| formula | symmetry | functional | result |
|---|---|---|---|
| AcPuS₄Tl₂ | P2/m | r²SCAN+rVV10 shifted to the HSE06 gap | refractive index at long wavelengths 2.40; electronic permittivity 5.74; refractive index at 589 nm 2.52; birefringence at long wavelengths 0.055; birefringence at 589 nm 0.098; onset of direct absorption at 1 per μm 2.76 eV |
| MgPd₃Y₃ | Cmcm | r²SCAN | colour CIELAB (L*) 81; colour CIELAB (a*) -4; colour CIELAB (b*) 20; colour CIELAB (C*) 21 |
| Mo₁₃V₂ | P1̄ | r²SCAN | nearest neighbours (V–Mo) 2.68 Å; nearest neighbours (Mo–Mo) 2.69 Å |
| Bi₂Cl₆F₃Rb₃ | P3̄m1 | r²SCAN+rVV10 | theoretical least direct gap with spin-orbit coupling 2.75 eV |
| C8H7BF4O2Si | P-1 | r²SCAN+rVV10 shifted to the HSE06 gap | refractive index at long wavelengths 1.64; electronic permittivity 2.68; refractive index at 589 nm 1.67; birefringence at long wavelengths 0.261; birefringence at 589 nm 0.294; Abbe number 27 |
| AuCuMnZn | F4̄3m | r²SCAN+SOC | orbital moments (spins along a, Mn) -0.013 μB; orbital moments (spins along a, Cu) 0.003 μB; orbital moments (spins along a, Au) 0.031 μB |
| AlInTi₄ | C2/m | r²SCAN | quadrupole coupling size (Al) 7.64 MHz; highest NQR line (Al) 2.27 MHz |
| F₅O₇V₆ | P1 | r²SCAN+U | volume 10.8 Å³ per atom |
| FePtRhZn | F4̄3m | r²SCAN+SOC | spin magnetisation 0.92 T |
| RbNaZn2Sb2 | P-3m1 | r²SCAN+rVV10 shifted to the HSE06 gap | refractive index at 589 nm (across c) 3.79; refractive index at 589 nm (along c) 2.95 |
| HoInZn | P6₃/mmc | r²SCAN | interband ε2 (3 eV) 14; interband ε2 (5 eV) 7.9 |
| Ca₃Si₇Sr₂ | P6̄2m | r²SCAN | colour CIELAB (L*) 67; colour CIELAB (a*) 0.00; colour CIELAB (b*) -7; colour CIELAB (C*) 7 |
| C₂Fe₂Y | Fddd | r²SCAN | shear modulus 80.1 GPa; Young's modulus 216 GPa; Poisson ratio 0.35; density 6.75 g/cm³; hydrostatic bulk modulus 236 GPa; universal anisotropy index 0.93 |
| C₂₀H₃₂Cl₂MnN₄O₁₂ | P1̄ | r²SCAN+rVV10 | electrons per atom (filled shells, C 2p) 2.6; band centre from the valence band top (filled shells, C 2p) -6.37 eV; electrons per atom (filled shells, O 2p) 4.9; band centre from the valence band top (filled shells, O 2p) -5.31 eV; electrons per atom (filled shells, Cl 3p) 5.7; band centre from the valence band top (filled shells, Cl 3p) -2.71 eV |
| B₂O₁₆S₄Zn | P2₁/c | r²SCAN | mean Bader basin volume (Zn) 8.6 Å³; mean Bader basin volume (B) 1.1 Å³; mean Bader basin volume (S) 3.5 Å³; mean Bader basin volume (O) 15.1 Å³ |
| La₅NaSe₈ | I4̄ | r²SCAN+rVV10 | energy above hull 0.0 meV/atom; cohesive energy 5.41 eV/atom; density 6.04 g/cm³ |